DFT results

- Th₂Pd₂In (100) in No. 127, film thickness 7.8 Å: r2SCAN+D3(BJ)-ATM+SOC (remark: doubtful: it includes the strain energy of another functional's geometry) surface energy 1.73 J/m²
- BaIn₂Te₄ in No. 125, neutral missing indium atom (VIn) (site 1 of 2), 28 atoms per supercell: r2SCAN meta-GGA net spin moment of the cell 1 μB, largest spin moment on one atom 0.204 μB
- Zn3InFeO6 in R3m, neutral O vacancy (site 4 of 6), 33-atom cell, from the pure elements: DFT (PBEsol) (remark: not the ground state) formation energy 3.73 eV
- GdCd₂ in No. 191, lutetium dopant on a gadolinium site (LuGd), 8.33% Lu-doped: r2SCAN meta-GGA density of states within about 0.4 eV of the Fermi level 0.602 states/eV per atom, spin polarisation near the Fermi level 17.51 %, net spin moment of the cell 85.25 μB, largest spin moment on one atom 7.484 μB
- Co2AgAl3 in P4/mmm: HSE06 hybrid DFT density of states within about 0.4 eV of the Fermi level 0.285 states/eV per atom
- MnGa4 in Im-3m, Pt substituting for Mn, 1 in 8: r2SCAN meta-GGA lattice constant a 5.605 Å, mean distance from the doped site to its 8 nearest neighbours 2.501 Å, change in volume per atom 1.954 %
- Mg₂YAg, (110) thin film, t ≈ 7 Å, outermost Mg atoms replaced with Cd: HSE06 hybrid DFT work function 3.63 eV
- Cr3Fe in R-3m, (0001) surface, 5.6 Å film: DFT (PBEsol) (remark: doubtful) surface energy 3.50 J/m²